the gas-phase dissociation SiH3Et → SiH3 + C2H5 / r2SCAN-D4//ωB97X-D3(BJ) (remark: not checked against measurements) / dissociation energy at 0 K: 3.24 eV
2H-S2W, point defect As_W / r2SCAN+rVV10 with HSE06 band edges (remark: this method missed its lab check on levels) / ZPL (e⁻ capture at q = 0): 1.16 eV / Franck–Condon relaxation energy on electron trapping by the 0 charge state: 0.02 eV / emission FWHM at room temperature for electron capture in charge state 0: 0.08 eV
gaseous Al2(NEt2)2(tBu)Cl3, from the crystal with space group P21/c, 4 formula units per primitive cell, hypothetical packing copied from the Ga analogue / rev-vdW-DF2 / permanent dipole moment: 2.83 D / average length of the Al–Cl bonds: 2.138 Å / average length of the Al–C bonds: 2.002 Å / average length of the Al–N bonds: 1.971 Å
zinc blende ZnO with Sr on 8.33% of the cation sites, stress-free, one quasi-random Zn44Sr4O48 cell / LDA (remark: not checked against measurements) / total energy difference with respect to the wurtzite phase: 17.0 meV per formula unit
hydrogenated amorphous silicon carbonitride (a-SiCN:H, 39 at.% H, Si36N22C28H54 cell), reaction Si-N + H2 → Si-H + H-N of one molecule with one Si-N bond, lowest found in a search over such bonds / PBE0-D3(BJ) on r2SCAN+rVV10 geometries (remark: barely checked against measurements; the glass is a bond-switching model; probably about 0.2 eV too low, to judge by coupled cluster on molecules; the attacked bond doesn't fully break) / E(TS) − E(free molecule) − E(empty glass): 1.51 eV
non-crystalline In–Ga–Zn oxide with [In]:[Ga]:[Zn] = 3:1:2, In atom (with a share of the trapped electrons; neighbours O at 2.14, 2.18, 2.22, 2.23 and 2.40 Å; nearest metal Ga at 3.06 Å; 1.94 Å from the defect) at an O vacancy (charge 0; the missing O was bonded to 2 In, 1 Ga and 1 Zn; nearest metals Ga at 1.5 Å, In at 1.9 Å, Zn at 2.0 Å, In at 2.6 Å and Ga at 3.0 Å) / r2SCAN (remark: not checked against measurements; a learned potential made the glass; with the core hole its sign may differ) / initial-state In 1s binding energy relative to the average for indium in the defect-free film: 0.07 eV / In 1s binding energy shift in the initial-state approximation, relative to the same atom without the defect: 0.41 eV
reaction Cu(acac)2* → Cu(acac)* + acac* on Al-terminated θ-CuAl2(001) precovered with 5.5 CH3 per nm², 1.83 nm² cell, acac: acetylacetonate / harmonic transition-state theory on rev-vdW-DF2 (remark: this method missed its lab check on clean surfaces' barriers; the saddle has no imaginary mode on a rigid slab; the surface itself rearranges; the layer rearranges into a higher form than its reference, and a lower one may exist; may be too fast, as any rise to the separated fragments isn't counted) / log10 γ (reaction probability per gas-phase collision with the surface, no blocking by the layer, 300 °C): 0.0
AlN(0001), with NH2 on three in four of the top Al atoms and NH3 on the rest, carrying the product of Ru(tmm)(CO)3 → Ru(tmm)(CO)2* + CO, reaction Ru(tmm)(CO)2* + H2 → RuH(CO)2(tmm·H)* (and then RuC6H8O2 leaves to the gas), 1.00 nm² cell, gas at 10 Pa / transition-state theory on ωB97M-V//r2SCAN+rVV10 (remark: not checked against measurements; the polar slab has an unscreened field; the precursor's own reaction is doubtful; the saddle may be that of another motion) / log10 of the surface reaction rate constant relative to the adsorbed state, k in s⁻¹, T = 250 °C: 2.9
wurtzite GaN in P6_3mc, Va_Ga-H_i associate, charge +1, spin 3/2, about Cs symmetry, nucleus: Ga with 4 N at 1.93 to 1.95 Å, 1.94 Å from the atom with the most spin, mean of 2 alike / r2SCAN on HSE06 geometries (remark: a state with opposed spins is lower; the ground state is unsure; the isotropic part lacks core polarization; in a test radical the isotropic part was over 25% off the all-electron value) / gallium-69 contact hyperfine constant: -35.0 MHz / axial hyperfine coupling constant b of ⁶⁹Ga (with A∥ = a + 2b): -0.30 MHz
gas-phase dissociative ionization e⁻ + PHMe2 → PMe2 + H⁺ + 2 e⁻ / ωB97M-V//ωB97X-D3(BJ) (remark: not checked against measurements) / thermodynamic energy threshold E_thr at 0 K: 16.85 eV
zinc-blende AlAs, point defect Ru_Al / HSE06 / minimum Ru–As interatomic distance in charge state -2: 2.44 Å / ruthenium displacement from the lattice site in the -2 charge state: 0.01 Å
wurtzite-structure Al0.67Sc0.33N with 16.7% of its cation sites occupied by B, (0001) film at -2% biaxial strain, one quasi-random Al24Sc16B8N48 cell, uniform polarization reversal through the layered hexagonal structure / LDA / c-axis spontaneous polarization, half the polarization change on switching: 112.3 μC/cm²